{"formula": "Y2CN3I", "sg": "Cmmm, #65", "xc": "r²SCAN", "electron effective mass along [010] [m₀]": 0.44, "electron effective mass along c [m₀]": 0.73, "me*[100] [m₀]": 1.3}
{"formula": "V2LuCs3O8", "sg": "P2_1/m, #11", "xc": "r²SCAN", "Bader volume averaged over Cs sites [Å3]": 33.4, "Bader volume averaged over Lu sites [Å3]": 12.1, "Bader volume averaged over V sites [Å3]": 7.3, "Bader volume averaged over O sites [Å3]": 17.0}
{"formula": "In2Cu5Ti", "sg": "P4/mmm, #123", "xc": "r²SCAN", "Ti 3d partial density of states at the Fermi level per eV per Ti atom": 1.38, "Cu 3d partial density of states at the Fermi level per eV per Cu atom": 0.080, "In 5s partial density of states at the Fermi level per eV per In atom": 0.026, "In 5p partial density of states at the Fermi level per eV per In atom": 0.21}
{"formula": "Rh5Sc2SiB2", "sg": "P4/mbm, #127", "xc": "r²SCAN", "average Sc Bader charge [e]": 1.64, "average Rh Bader charge [e]": -0.67, "average Si Bader charge [e]": 0.42, "average B Bader charge [e]": -0.18}
{"formula": "Mn5CdBr12", "sg": "C2/m, #12", "xc": "r2SCAN+U+rVV10", "saturation magnetisation μ_0M_s [T]": 0.12}
{"formula": "CaSb2O4", "sg": "C2/m", "xc": "r2SCAN+rVV10", "principal component of the electric field gradient at the calcium site [×10²¹ V/m²]": 3.23, "electric field gradient asymmetry η at the calcium nucleus": 0.50, "Ca quadrupolar coupling constant CQ (absolute value) [MHz]": 3.18, "highest zero-field quadrupole resonance frequency of the Ca nuclei [MHz]": 0.664}
{"formula": "ZrSe", "sg": "Pnma, #62", "xc": "r²SCAN", "N(EF) [per eV per atom]": 0.31}
{"formula": "Np3K2CsS8", "sg": "Pc, #7", "xc": "r2SCAN+rVV10 shifted to the HSE06 gap", "refractive index n (λ → ∞)": 2.35, "ion-clamped dielectric constant": 5.52, "optical constant n at 589 nm": 2.42, "static electronic birefringence": 0.386, "birefringence value (Δn) at λ = 589 nm": 0.401, "direct absorption onset at α = 1 μm⁻¹ [eV]": 1.56}
{"formula": "In4MnAgS8", "sg": "R3m, #160", "xc": "r²SCAN", "ΔHf [eV atom⁻¹]": -0.7}
{"formula": "ZnPt6V", "sg": "P4/mmm, #123", "xc": "r²SCAN", "maximum ρλ over the transport axes [×10⁻¹⁶ Ω m²]": 16.8}
{"formula": "Sn2Rh3Sc", "sg": "P-3m1, #164", "xc": "r²SCAN", "interband ε2 averaged over 800–2500 nm": 19}
{"formula": "C18H28CuF2N4O6", "sg": "P-1, #2", "xc": "r2SCAN+rVV10 shifted to the HSE06 gap", "direct absorption onset at α = 1 μm⁻¹ [eV]": 5.27, "computed absorption onset relative to the band gap [eV]": 1.30, "direct absorption onset at α = 10 μm⁻¹ [eV]": 5.80, "absorption coefficient at 589 nm from direct transitions [per μm]": 0.00, "limiting efficiency of a 0.5-micrometre-thick solar cell based on the direct absorption spectrum [%]": 0.0}
{"formula": "Co2Fe3", "sg": "R-3m, #166", "xc": "r²SCAN", "average Fe Bader charge [e]": 0.15, "average Co Bader charge [e]": -0.22}
{"formula": "AlSc5Sb2", "sg": "I4/mcm, #140", "xc": "r²SCAN", "Sc-projected spin moment magnitude from a calculation with spin-orbit coupling [μ_B]": 0.45, "spin contribution to the total magnetic moment with SOC [μB per formula unit]": 3.87}
{"formula": "Y6NiSi2S14", "sg": "P3", "xc": "r²SCAN", "modulus of elasticity in shear [GPa]": 34.2, "Young's modulus [GPa]": 88.5, "Poisson ratio": 0.29, "crystal density [g/cm³]": 3.85, "bulk modulus (K) [GPa]": 70.3, "Ranganathan–Ostoja-Starzewski anisotropy index": 1.0}
{"formula": "ZnMn2O4", "sg": "Fddd", "xc": "r2SCAN+U", "Mn quadrupolar coupling constant CQ (absolute value) [MHz]": 13.7, "highest zero-field quadrupole resonance frequency of the Mn nuclei [MHz]": 4.02, "principal component of the electric field gradient at the oxygen site [×10²¹ V/m²]": -3.62, "electric field gradient asymmetry η at the oxygen nucleus": 0.57, "O quadrupolar coupling constant CQ (absolute value) [MHz]": 2.24, "highest zero-field quadrupole resonance frequency of the O nuclei [MHz]": 0.637}